DFT results

amorphous oxide with a metal composition of In:Ga:Zn = 2:3:1, O atom (bonded to 3 In and 1 Zn; 3.70 Å from the defect) at an O vacancy holding one H (charge +1; as H on metal; the missing O was bonded to 3 In and 1 Ga; nearest metals In at 2.3 Å, In at 2.4 Å, Ga at 2.4 Å, In at 2.5 Å and Ga at 2.8 Å) by r²SCAN (remark: not checked against measurements; a learned potential made the glass; without the cell's charged background, about 0.2 eV higher per unit of positive charge; with the core hole its sign may differ) → initial-state oxygen 1s core-electron binding energy minus its mean value in the film without defects 0.31 eV, initial-state chemical shift of the O 1s XPS binding energy from the same atom's defect-free value -0.02 eV
a-GaZnO (Ga:Zn = 5:1), O atom (bonded to 2 Ga and 1 Zn; 3.14 Å from the defect) at interstitial H (charge -1; as H on metal; nearest metals Ga at 1.6 Å, Ga at 1.7 Å, Ga at 2.8 Å, Ga at 3.0 Å and Ga at 3.1 Å) by r²SCAN (remark: not checked against measurements; a learned potential made the glass; usually not the lowest form at this charge; without the cell's charged background, about 0.2 eV higher per unit of positive charge; with the core hole its sign may differ) → initial-state oxygen 1s core-electron binding energy minus its mean value in the film without defects 0.55 eV, initial-state chemical shift of the O 1s XPS binding energy from the same atom's defect-free value 0.10 eV
amorphous oxide with a metal composition of In:Ga:Zn = 4:1:1, O atom (bonded to 2 In, 1 Ga and 1 Zn; 3.40 Å from the defect) at an O vacancy holding one H (charge +1; as H on metal; the missing O was bonded to 2 In, 1 Ga and 1 Zn; nearest metals Ga at 1.6 Å, Zn at 2.1 Å, In at 2.4 Å, In at 2.5 Å and Ga at 3.2 Å) by r²SCAN (remark: not checked against measurements; a learned potential made the glass; without the cell's charged background, about 0.2 eV higher per unit of positive charge; with the core hole its sign may differ) → initial-state oxygen 1s core-electron binding energy minus its mean value in the film without defects 0.68 eV, initial-state chemical shift of the O 1s XPS binding energy from the same atom's defect-free value 0.13 eV
a-InZnO (In:Zn = 1:5), O atom (bonded to 1 In and 3 Zn; 2.54 Å from the defect) at an O vacancy holding one H (charge +1; as H on metal; the missing O was bonded to 1 In and 3 Zn; nearest metals Zn at 2.1 Å, Zn at 2.2 Å, Zn at 2.4 Å, In at 2.4 Å and Zn at 3.1 Å) by r²SCAN (remark: not checked against measurements; a learned potential made the glass; without the cell's charged background, about 0.2 eV higher per unit of positive charge; with the core hole its sign may differ) → initial-state oxygen 1s core-electron binding energy minus its mean value in the film without defects -0.09 eV, initial-state chemical shift of the O 1s XPS binding energy from the same atom's defect-free value -0.09 eV
amorphous In-Ga-Zn oxide (In:Ga:Zn = 2:1:2), O atom (bonded to 1 In and 3 Zn; 3.07 Å from the defect) at interstitial H (charge -1; as a hydroxyl; nearest metals Zn at 2.6 Å, In at 2.6 Å, In at 2.9 Å, In at 2.9 Å and In at 3.0 Å) by r²SCAN (remark: not checked against measurements; a learned potential made the glass; it may ionize in a larger cell; metals trap two of the electrons, and in HSE06 such forms are almost never as stable as charge +1; without the cell's charged background, about 0.2 eV higher per unit of positive charge; with the core hole its sign may differ) → initial-state oxygen 1s core-electron binding energy minus its mean value in the film without defects -0.30 eV, initial-state chemical shift of the O 1s XPS binding energy from the same atom's defect-free value -0.21 eV
amorphous oxide with a metal composition of In:Ga:Zn = 2:1:3, O atom (bonded to 1 In and 3 Zn; 3.89 Å from the defect) at interstitial H (charge +1; as a hydroxyl; nearest metals Ga at 2.2 Å, Zn at 2.4 Å, Zn at 2.6 Å, Ga at 2.9 Å and In at 2.9 Å) by r²SCAN (remark: not checked against measurements; a learned potential made the glass; without the cell's charged background, about 0.2 eV higher per unit of positive charge; with the core hole its sign may differ) → initial-state oxygen 1s core-electron binding energy minus its mean value in the film without defects 0.40 eV, initial-state chemical shift of the O 1s XPS binding energy from the same atom's defect-free value 0.28 eV
amorphous In-Ga-Zn oxide (In:Ga:Zn = 3:2:1), O atom (bonded to 2 In and 1 Ga; 3.01 Å from the defect) at an O vacancy (charge 0; the missing O was bonded to 3 In and 1 Ga; nearest metals Ga at 1.6 Å, In at 2.0 Å, In at 2.6 Å, In at 2.6 Å and In at 3.6 Å) by r²SCAN (remark: not checked against measurements; a learned potential made the glass; with the core hole its sign may differ) → initial-state oxygen 1s core-electron binding energy minus its mean value in the film without defects 0.23 eV, initial-state chemical shift of the O 1s XPS binding energy from the same atom's defect-free value 0.03 eV
amorphous In<sub>2</sub>O<sub>3</sub>, O atom (bonded to 4 In; 3.72 Å from the defect) at interstitial H (charge -1; as a hydroxyl; nearest metals In at 2.7 Å, In at 2.8 Å, In at 2.9 Å, In at 3.2 Å and In at 3.7 Å) by r²SCAN (remark: not checked against measurements; a learned potential made the glass; metals trap two of the electrons, and in HSE06 such forms are almost never as stable as charge +1; without the cell's charged background, about 0.2 eV higher per unit of positive charge; with the core hole its sign may differ) → initial-state oxygen 1s core-electron binding energy minus its mean value in the film without defects 0.05 eV, initial-state chemical shift of the O 1s XPS binding energy from the same atom's defect-free value 0.08 eV
amorphous Ga-Zn oxide (Ga:Zn = 2:1), O atom (bonded to 3 Ga; 2.97 Å from the defect) at an O vacancy holding one H (charge -1; as H on metal; the missing O was bonded to 2 Ga and 1 Zn; nearest metals Ga at 1.8 Å, Ga at 1.9 Å, Ga at 3.1 Å, Ga at 3.1 Å and Zn at 3.3 Å) by r²SCAN (remark: not checked against measurements; a learned potential made the glass; metals trap two of the electrons; without the cell's charged background, about 0.2 eV higher per unit of positive charge; with the core hole its sign may differ) → initial-state oxygen 1s core-electron binding energy minus its mean value in the film without defects 0.10 eV, initial-state chemical shift of the O 1s XPS binding energy from the same atom's defect-free value 0.12 eV
amorphous oxide with a metal composition of In:Ga:Zn = 1:4:1, O atom (bonded to 2 Ga and 1 Zn; 2.84 Å from the defect) at an O vacancy holding two H (charge +2; as one H on metal and a hydroxyl; the missing O was bonded to 1 In, 1 Ga and 1 Zn; nearest metals Ga at 2.1 Å, Zn at 2.2 Å, In at 2.7 Å, Ga at 2.8 Å and Zn at 3.1 Å) by r²SCAN (remark: not checked against measurements; a learned potential made the glass; without the cell's charged background, about 0.2 eV higher per unit of positive charge; with the core hole its sign may differ) → initial-state oxygen 1s core-electron binding energy minus its mean value in the film without defects 0.18 eV, initial-state chemical shift of the O 1s XPS binding energy from the same atom's defect-free value 0.14 eV
a-GaZnO (Ga:Zn = 1:1), O atom (bonded to 2 Ga and 1 Zn; 3.24 Å from the defect) at interstitial H (charge +1; as a hydroxyl; nearest metals Ga at 2.4 Å, Zn at 2.6 Å, Zn at 2.6 Å, Ga at 2.6 Å and Zn at 2.7 Å) by r²SCAN (remark: not checked against measurements; a learned potential made the glass; without the cell's charged background, about 0.2 eV higher per unit of positive charge; with the core hole its sign may differ) → initial-state oxygen 1s core-electron binding energy minus its mean value in the film without defects 0.47 eV, initial-state chemical shift of the O 1s XPS binding energy from the same atom's defect-free value 0.03 eV
a-InGaO (In:Ga = 1:2), O atom (bonded to 2 In and 2 Ga; 3.08 Å from the defect) at interstitial H (charge +1; as a hydroxyl; nearest metals Ga at 2.4 Å, In at 2.6 Å, In at 2.7 Å, In at 2.9 Å and Ga at 3.1 Å) by r²SCAN (remark: not checked against measurements; a learned potential made the glass; without the cell's charged background, about 0.2 eV higher per unit of positive charge; with the core hole its sign may differ) → initial-state oxygen 1s core-electron binding energy minus its mean value in the film without defects 0.55 eV, initial-state chemical shift of the O 1s XPS binding energy from the same atom's defect-free value 0.08 eV